1. B2 caesium chloride, Br_Cl center, substitution level 1/16: SevenNet-l3i5 (machine-learned potential) substitution energy E_sub 0.26 eV